First-principles data

Within rev-vdW-DF2 on r2SCAN+rVV10 geometries, one S atom on free-standing monolayer 1H-WS2 with one S vacancy in the upper face (remark: r2SCAN+rVV10 missed the one such barrier measured; bonds of the sheet break open; the guest pulls one of the sheet's atoms from its place; the atom probably desorbs more easily than it passes; changing places with one of the sheet's atoms may be far easier; partly strain, at r2SCAN+rVV10's lattice constant) is found to have a barrier to pass through the sheet from where it lands (from above) of 7.15 eV and a barrier to pass through the sheet from where it lands (from below) of 3.03 eV.